Calculated properties

CNNb2 (C2/m) by PET-OMat-S (machine-learned potential) → average volume per atom 11.3 Å3/atom